First-principles data

[rev-vdW-DF2] Al(N(CH3)2)Cl2 adsorbed on Al-terminated Al3Ta(110): d_min(Al–Ta), adsorbate Al to surface Ta = 2.76 Å, d_min(Al_ads-Al_surf) = 2.82 Å, d_min(N–Al), adsorbate N to surface Al = 2.02 Å, d_min(Cl–Al), adsorbate Cl to surface Al = 2.40 Å, d(Al–N) in the adsorbate = 1.98 Å, d(C–N) in the adsorbate = 1.48 Å